DFT results

Compound & Space group & Theory & Reflectance (450 nm) [%] & Reflectance (550 nm) [%] & Reflectance (633 nm) [%] & Reflectance (650 nm) [%] \\
\hline
Ca$_4$AuZn$_3$ & Pmm2, #25 & DFT-r2SCAN & 59 & 67 & 76 & 76 \\
CaAg$_9$Sn$_2$ & R$\bar{3}$m, #166 & DFT-r2SCAN & 59 & 75 & 79 & 79 \\
BaNi5P3 & Cmcm & DFT-r2SCAN & 42 & 56 & 55 & 54 \\
Y2PdAu3Ga4 & P-4m2 & DFT-r2SCAN & 44 & 54 & 61 & 61 \\
HfZr2InN & P4/mmm & DFT-r2SCAN & 58 & 52 & 44 & 43 \\
SrZn$_3$Sn$_2$ & C2/m, #12 & DFT-r2SCAN & 60 & 60 & 59 & 59 \\
Mg$_2$Ag$_3$Ga$_2$ & C2/m, #12 & DFT-r2SCAN & 66 & 62 & 60 & 60 \\
In$_3$Ga$_{12}$Al & P4/mmm, #123 & DFT-r2SCAN & 90 & 90 & 89 & 89 \\
MgNbRhIr & F$\bar{4}$3m, #216 & DFT-r2SCAN & 52 & 44 & 52 & 53 \\
LaIrGa & P6$_3$/mmc, #194 & DFT-r2SCAN & 53 & 53 & 48 & 47 \\
Sr$_3$Ni$_2$Ge$_4$ & C2/m, #12 & DFT-r2SCAN & 37 & 42 & 48 & 48 \\
Sc3GaTe2 & C2/m & DFT-r2SCAN & 38 & 38 & 38 & 38 \\
CaMgZn$_4$ & F$\bar{4}$3m, #216 & DFT-r2SCAN & 80 & 75 & 67 & 69 \\
Sr$_3$Ga$_{11}$ & Immm, #71 & DFT-r2SCAN & 63 & 63 & 62 & 61 \\
ScIrAl & Pnma, #62 & DFT-r2SCAN & 53 & 49 & 50 & 51 \\
Ti$_3$Cr$_8$Al & R3m, #160 & DFT-r2SCAN & 61 & 65 & 66 & 66 \\